PBE run on SrMn2O4 in C2/c finished: mean distance from the Sr site to its 4 nearest neighbours = 2.430 Å
rev-vdW-DF2 run on SrSn3O4 in Cm finished: mean distance from the Sr site to its 4 nearest neighbours = 2.454 Å